{"compound": "Ba2Zn4InGe3", "space_group": "P-4m2", "method": "DFT-r2SCAN", "interband contribution to ε2 at 0.5 eV": 36, "interband contribution to ε2 at 0.75 eV": 25, "interband contribution to ε2 at 1 eV": 19, "interband contribution to ε2 at 1.25 eV": 14, "interband contribution to ε2 at 1.5 eV": 15, "interband contribution to ε2 at 2 eV": 19}
{"compound": "RbAuNpTe3", "space_group": "Cmcm", "method": "r²SCAN+rVV10", "4p orbital population per Rb atom (occupied states)": 6.0, "mean energy of the filled rubidium 4p states measured from the valence band edge [eV]": -11.15, "5d orbital population per Au atom (occupied states)": 9.7, "mean energy of the filled gold 5d states measured from the valence band edge [eV]": -3.91, "6d orbital population per Np atom (occupied states)": 2.4, "5f orbital population per Np atom (occupied states)": 4.1}